crystal & case & method & result \\
\hline
isolated Zn⁰–Ru⁰ atom pair & lowest state found, positive when the dipole vector (− to +) points toward Ru & scalar-relativistic r2SCAN & dipole moment (0.7 Å apart) 4.76 D; dipole moment (0.8 Å apart) 4.99 D; dipole moment (0.9 Å apart) 4.85 D; dipole moment (1 Å apart) 4.41 D; dipole moment (1.1 Å apart) 3.89 D; dipole moment (1.2 Å apart) 3.37 D \\
gaseous BH3(PH3) & - & PBE0-D3(BJ) & dipole moment 3.94 D; HOMO energy -8.63 eV; calculated HOMO-LUMO gap 8.11 eV; zero-point energy 148.6 kJ/mol; standard entropy at 298 K 259 J/(mol K); harmonic wavenumber of the strongest infrared band 2544 cm-1 \\
gaseous NbCl5(AsH3) & name: (arsine)pentachloroniobium & ωB97M-V without VV10//ωB97X-D3(BJ) & dipole moment 3.29 D \\
gaseous Cu(OMe) & - & PBE0-D3(BJ) & dipole moment 3.50 D; HOMO energy -6.34 eV; calculated HOMO-LUMO gap 3.73 eV; zero-point energy 106.6 kJ/mol; standard entropy at 298 K 286 J/(mol K); harmonic wavenumber of the strongest infrared band 1114 cm-1 \\
gaseous PCl2(OSiMe3) & - & PBE0-D3(BJ) & dipole moment 2.93 D; HOMO energy -7.66 eV; calculated HOMO-LUMO gap 6.93 eV; zero-point energy 314.1 kJ/mol; standard entropy at 298 K 468 J/(mol K); harmonic wavenumber of the strongest infrared band 1041 cm-1 \\
isolated Ti⁰–In⁰ atom pair & lowest state found, positive when the dipole vector (− to +) points toward In & scalar-relativistic r2SCAN & dipole moment (2 Å apart) -1.84 D; dipole moment (2.2 Å apart) -2.32 D; dipole moment (2.4 Å apart) -2.63 D \\
gaseous cyclo[C(CH2CH3)(SiCl3)CHCHCHCH] & - & PBE0-D3(BJ) & dipole moment 2.19 D; HOMO energy -6.83 eV; calculated HOMO-LUMO gap 5.60 eV; zero-point energy 383.7 kJ/mol; standard entropy at 298 K 464 J/(mol K) \\
gaseous MoH(OSiF(OSiH3)2)(CO)5 & - & ωB97X-D3(BJ) & dipole moment 2.93 D \\
gaseous W(NtBu)2(OH)2 & - & PBE0-D3(BJ) & dipole moment 1.33 D; HOMO energy -6.73 eV; calculated HOMO-LUMO gap 6.17 eV; zero-point energy 736.8 kJ/mol; standard entropy at 298 K 563 J/(mol K); harmonic wavenumber of the strongest infrared band 1308 cm-1 \\
an isolated pair of neutral Lu and Pt atoms & lowest electronic state found, positive if the Pt end is positive & scalar-relativistic r2SCAN & dipole moment (0.45 Å apart) -1.69 D; dipole moment (0.5 Å apart) -2.20 D; dipole moment (0.6 Å apart) -2.44 D; dipole moment (0.7 Å apart) -5.15 D; dipole moment (0.8 Å apart) -4.34 D; dipole moment (0.9 Å apart) -4.08 D \\
gaseous Hf(OSi(NH2)3)(N(CH3)2)2Cp & - & ωB97X-D3(BJ) & dipole moment 1.15 D \\
an isolated pair of neutral Ni and Cs atoms & lowest electronic state found, positive if the Cs end is positive & scalar-relativistic r2SCAN & dipole moment (0.7 Å apart) 1.74 D; dipole moment (0.8 Å apart) 0.53 D; dipole moment (0.9 Å apart) 0.82 D; dipole moment (1 Å apart) 1.90 D; dipole moment (1.1 Å apart) 2.87 D; dipole moment (1.2 Å apart) 3.58 D \\
an isolated pair of neutral Zr and Ru atoms & lowest electronic state found, positive if the Ru end is positive & scalar-relativistic r2SCAN & dipole moment (0.3 Å apart) 0.93 D; dipole moment (0.35 Å apart) 3.79 D; dipole moment (0.4 Å apart) -1.72 D; dipole moment (0.45 Å apart) 0.81 D; dipole moment (0.5 Å apart) -1.39 D; dipole moment (0.6 Å apart) -3.18 D \\
gaseous RhH(MeCp)I & - & ωB97X-D3(BJ) & dipole moment 6.23 D \\
gaseous HfI(NMe2) & name: (dimethylamido)iodohafnium & ωB97M-V without VV10//ωB97X-D3(BJ) & dipole moment 3.61 D \\
gaseous Ti(iPr)(OMe)3 & - & PBE0-D3(BJ) & dipole moment 1.58 D; HOMO energy -6.35 eV; calculated HOMO-LUMO gap 5.92 eV; zero-point energy 569.7 kJ/mol; standard entropy at 298 K 557 J/(mol K); harmonic wavenumber of the strongest infrared band 1205 cm-1 \\
gaseous PdO(OH) & name: hydroxooxopalladium & ωB97M-V without VV10//ωB97X-D3(BJ) & dipole moment 1.28 D \\
gaseous AlMeCl2(PH3) & - & PBE0-D3(BJ) & dipole moment 5.05 D; HOMO energy -8.04 eV; calculated HOMO-LUMO gap 7.24 eV; zero-point energy 172.7 kJ/mol; standard entropy at 298 K 408 J/(mol K); harmonic wavenumber of the strongest infrared band 522 cm-1 \\
isolated Ca⁰–Zr⁰ atom pair & lowest state found, positive when the dipole vector (− to +) points toward Zr & scalar-relativistic r2SCAN & dipole moment (1.2 Å apart) 0.37 D; dipole moment (1.3 Å apart) 0.13 D; dipole moment (1.4 Å apart) -0.25 D; dipole moment (1.5 Å apart) -0.63 D; dipole moment (1.6 Å apart) -0.95 D; dipole moment (1.8 Å apart) -1.30 D \\
gaseous InH2(NEt2) & - & PBE0-D3(BJ) & dipole moment 0.55 D; HOMO energy -5.97 eV; calculated HOMO-LUMO gap 4.77 eV; zero-point energy 394.7 kJ/mol; standard entropy at 298 K 404 J/(mol K); harmonic wavenumber of the strongest infrared band 1827 cm-1 \\
gaseous CH3C(O)CHCO & - & PBE0-D3(BJ) & dipole moment 2.18 D; HOMO energy -7.61 eV; calculated HOMO-LUMO gap 5.96 eV; zero-point energy 186.1 kJ/mol; standard entropy at 298 K 332 J/(mol K) \\
gaseous MoO(OSi(OSiH3)3)F3 & - & ωB97X-D3(BJ) & dipole moment 2.33 D \\
gaseous Cr(acac)3 & from the crystal with space group P21/c, 4 formula units per primitive cell & rev-vdW-DF2 & dipole moment 0.01 D; lowest harmonic wavenumber 15 cm-1; mean Cr-O bond length 1.956 Å \\
isolated Cd⁰–I⁰ atom pair & lowest state found, positive when the dipole vector (− to +) points toward I & scalar-relativistic r2SCAN & dipole moment (2.4 Å apart) -1.74 D; dipole moment (2.6 Å apart) -2.54 D \\
gaseous Nb(OH) & name: hydroxoniobium & ωB97M-V without VV10//ωB97X-D3(BJ) & dipole moment 1.44 D \\
isolated Na⁰–P⁰ atom pair & lowest state found, positive when the dipole vector (− to +) points toward P & scalar-relativistic r2SCAN & dipole moment (0.35 Å apart) 1.71 D; dipole moment (0.4 Å apart) 0.30 D; dipole moment (0.45 Å apart) -0.19 D; dipole moment (0.5 Å apart) -1.27 D; dipole moment (0.6 Å apart) -3.42 D; dipole moment (0.7 Å apart) -4.10 D \\
gaseous Ta(CH3O)5 & - & ωB97X-D3(BJ) & dipole moment 1.15 D \\
gaseous Ru(SiH2Cl)Cl(CO)3 & - & ωB97X-D3(BJ) & dipole moment 2.46 D \\
gaseous MoOCl3 & - & PBE0-D3(BJ) & dipole moment 0.84 D; HOMO energy -7.22 eV; calculated HOMO-LUMO gap 2.99 eV; zero-point energy 18.0 kJ/mol; standard entropy at 298 K 374 J/(mol K); harmonic wavenumber of the strongest infrared band 435 cm-1 \\
gaseous Ru(NH2NH)Cp & - & ωB97X-D3(BJ) & dipole moment 2.78 D \\
gaseous SeF2 & - & PBE0-D3(BJ) & dipole moment 1.94 D; HOMO energy -7.19 eV; calculated HOMO-LUMO gap 4.81 eV; zero-point energy 10.0 kJ/mol; standard entropy at 298 K 271 J/(mol K); harmonic wavenumber of the strongest infrared band 688 cm-1 \\
gaseous GeCl3(O2CH) & name: trichloro(formato)germane & ωB97M-V without VV10//ωB97X-D3(BJ) & dipole moment 1.44 D \\